Computed values

Calculations on Hf4Si3As5 (space group P-42m) with r²SCAN yield a total magnetic moment per atom of 0.0 Bohr magnetons per atom.
With r²SCAN, we obtain for CoRuAs2 (space group Pmn21) a bulk modulus of 152 GPa.